First-principles data

We ran HSE06 on Cr<sub>3</sub>ScSe<sub>4</sub>S<sub>2</sub> (space group P-1, #2) and found that its largest atomic magnetic moment is 2.93 μB, its magnetization is 0.51 T and its energy of the lowest non-ferromagnetic order relative to the ferromagnetic state is 17 meV per magnetic atom. When Ni<sub>2</sub>H (space group Pn-3m, #224) is calculated with r2SCAN, the largest atomic magnetic moment is 0.51 μB, the magnetization is 0.48 T, the absolute DOS spin polarization at E<sub>F</sub> is 90 % and the energy of the lowest non-ferromagnetic order relative to the ferromagnetic state is 5 meV per magnetic atom.